First-principles data

With r2SCAN, we obtain for FPoTl₃ [Pm3̄m, No. 221] a bulk modulus of 30 GPa.
Calculations on AgInSe₃Zn [Cm, No. 8] with r2SCAN yield a bulk modulus of 55 GPa.
Calculations on GeMo₆Sn [P4/mmm, No. 123] with HSE06 yield a bulk modulus of 242 GPa.
Calculations on Li₈Sn [I4/mmm, No. 139] with PET-OMat-S (machine-learned potential) yield a bulk modulus of 19 GPa.
Calculations on Mn₅Zn [Cmmm, No. 65] (on the lattice of Mn5Al) with PBEsol yield a bulk modulus of 209 GPa.
With HSE06, we obtain for ZrHf2N [P4/nmm] a bulk modulus of 152 GPa.
With PBEsol, we obtain for Nb₂RuTi₃ [P6₃/mmc, No. 194] a bulk modulus of 174 GPa.
With PBEsol, we obtain for SnTi₃ [Pm3̄m, No. 221] (on the lattice of Sc3Sn) a bulk modulus of 38 GPa.
Calculations on Al₃As₄In₂P [Imm2, No. 44] with PBEsol yield a bulk modulus of 68 GPa.
With PET-OMat-S+D3(BJ) (machine-learned potential), we obtain for Mg3Zn3Se5Te [P3m1] a bulk modulus of 52 GPa.
With PBEsol, we obtain for GeRh₈ [I4/mmm, No. 139] a bulk modulus of 275 GPa.
With HSE12s, we obtain for Al₂Cu₃La [P6/mmm, No. 191] a bulk modulus of 84 GPa.